Simulation summary

Formula & Symmetry & System & Method & Result \\
\hline
MnSiN2 & No. 33 & -1% biaxial strain in the (010) plane & r²SCAN & average electron effective mass 2.81 m_e \\
TiZrMg2S6 & No. 146 & - & GGA-PBE & volume per atom 20.4 Å3/atom \\